First-principles data

According to r2SCAN meta-GGA, Pb₆Sb₆S₁₇ in P2₁2₁2 has a net magnetic moment μ of 0.00 Bohr magnetons per atom.

According to r2SCAN meta-GGA, CsRbSnO₃ in C2/c has a net magnetic moment μ of 0.00 Bohr magnetons per atom.

At the r2SCAN meta-GGA level, K2BeB2O5 in C2 shows a net magnetic moment μ of 0.00 Bohr magnetons per atom.

According to r2SCAN meta-GGA, SrLu₂Al₂O₇ in Ima2 has a net magnetic moment μ of 0.00 Bohr magnetons per atom.

At the r2SCAN+D3 level, rhombohedral bismuth selenide in R3̄m shows a net magnetic moment μ of 0.00 Bohr magnetons per atom.

At the r2SCAN meta-GGA level, Cs₃GaWO₆ in P1̄ shows a net magnetic moment μ of 0.00 Bohr magnetons per atom.

At the HSE06 hybrid DFT level, Na₃LuTiO₅ in C2 shows a net magnetic moment μ of 0.00 Bohr magnetons per atom.

According to r2SCAN+rVV10, Cs₃LaI₄Br₂ in P4̄ has a net magnetic moment μ of 0.00 Bohr magnetons per atom.